Simulation summary

[DFT-r2SCAN] CaGeO3 (space group No. 88), (101) surface plane (remark: may be polar): E_surf = 1.45 J m-2
[DFT-r2SCAN] Bi6PbO12 (space group No. 1), (1-10) surface plane: E_surf = 0.35 J m-2